r2SCAN meta-GGA predicts that a zinc substitutional on titanium in rutile TiO₂ in No. 136 has a Bader charge of the Zn atom (defect charge 0) of 1.42 e.

DLPNO-CCSD(T)/CBS//B3LYP-D4 plus ωB97M-V/SMD solvation gives the aqueous cleavage of the Si-O bond of SiH2(GeH3)-OH (a cluster model of SiGe) by water (3 further explicit waters, in pure water, associative path) (remark: this method missed its lab check; in ωB97M-V/SMD it lies below a neighboring minimum, so is no barrier from that side) a Gibbs energy of the first transition state relative to the separated reactants (Si-O forms and 2 H transfers, 25 °C) of 106.5 kJ/mol and a Gibbs energy of the second transition state relative to the separated reactants (Si-O breaks and 2 H transfers, 25 °C) of 106.2 kJ/mol.

r2SCAN meta-GGA predicts that a defect pair of a silicon substitutional on indium and a germanium substitutional on indium in bixbyite In₂O₃ in No. 206 (charge +2, C1 symmetry, local vibrational mode: the 4th highest of 5 found about its light atoms, mainly a stretch of O-Si) (remark: its lab check passed, but had no case like this) has a harmonic wavenumber of 701 cm-1 and a harmonic wavenumber (³⁰Si in place of ²⁸Si at the defect's Si) of 698 cm-1.

r2SCAN meta-GGA predicts that Na migration by the vacancy mechanism in ScAl in Pm-3m (on Sc's site, paired with a vacancy of Sc, rich limits set by the pure elements or spontaneous vacancies, ignoring other compounds) (remark: this method missed its lab check; the whole cell distorts, so it may depend on the cell's size; an upper bound; diffusion in real samples may be far faster) has an activation energy of diffusion with equilibrium vacancies (Sc-rich) of 2.96 eV and an activation energy of diffusion with equilibrium vacancies (Al-rich) of 1.97 eV.

r2SCAN on r2SCAN+rVV10 geometries gives an O atom (in C5H7O2; bonded to C, and to 3 La of the surface) of reacted acetylacetone (enol) (split into C5H7O2 (on La) and H (on O)) on adsorbate-free hexagonal La₂O₃(0001) (coverage 0.83 per nm²) (remark: other products may be lower; a little less sure, as it converged slowly) a Bader charge of O (with the core hole, counting its charge) of -0.76 e and an adsorbate's gain of Bader electrons with the core hole (which overstates the charge transfer) of 0.16.

r2SCAN meta-GGA gives an O atom (bonded to 3 In and 1 Ga; 2.88 Å from the defect) at an O vacancy holding two H (charge 0; as two H on metals; the missing O was bonded to 1 In and 2 Ga; nearest metals Ga at 2.1 Å, In at 2.1 Å, Ga at 2.4 Å, Ga at 3.2 Å and In at 3.7 Å) in amorphous oxide with a metal composition of In:Ga:Zn = 3:2:1 (remark: such values missed their lab check; a learned potential made the glass) a quadrupole coupling C_Q of ¹⁷O of 1.94 MHz and a field-gradient asymmetry η of 0.65.

rev-vdW-DF2 gives the band of the Mo-Cl stretch of Cl bonded to Mo (mixed with the Mo-S stretch of SH bonded to Mo; one mode per cell) at the reacting site after the step O-MoOCl3* + H2S → O-MoOCl2(SH)* + HCl (earlier: MoOCl4 binds at O-H and loses Cl as HCl) on α-cristobalite SiO₂(101) slab bearing 4.9 single silanols (≡Si-OH) per square nanometer of surface (1.6 nm² cell) (remark: not checked against measurements; the product may have lower forms; less sure, as it couples to atoms that were held) an infrared intensity (per cell, field normal to the surface) of 0.1 km/mol.

r2SCAN+rVV10 on rev-vdW-DF2 geometries gives an ordered monolayer of the phosphonic acid C6H7O3P (R-PO(OH)2 → RPO3H* + H*, R = phenyl, H* on a surface anion) on pristine (10-10) surface of wurtzite ZnO (2.98 molecules per nm², 1 per cell) (remark: this kind of calculation missed its lab check; such changes were mostly too negative) a change in work function on coating (the step in the vacuum level, with no band bending) of -0.64 eV.